{"formula": "monoclinic ZrO2", "sg": "P21/c", "case": "Al_Zr–H_i, charge -2, atom: Zr with 1 H at 1.96 Å and 7 O at 2.10 to 2.34 Å, 2.0 Å from the defect", "xc": "r2SCAN ΔSCF", "remark": "such values missed their lab check, which had only other elements", "E_B(Zr 3d) − E_B(Zr 3d, perfect crystal) [eV]": -0.72, "Zr 3d initial-state CLS vs. defect-free bulk [eV]": -0.53, "final-state term of the Zr 3d CLS (referenced to the defect-free bulk) [eV]": -0.19}